Computed values

unsupported 5-cation-layer (111) slab cleaved from ferroelectric o-Hf0.5Zr0.5O2 (Pca21), c as the polar axis, Hf and Zr alternating plane by plane, each face of the 45 Å² slab cell carrying 4 × (NH instead of O) | r2SCAN+rVV10 (remark: not checked against measurements; sensitive to the arrangement of H; the k-mesh can miss a band edge) | electron affinity (from the bulk band edge, polarization's negative face) 1.56 eV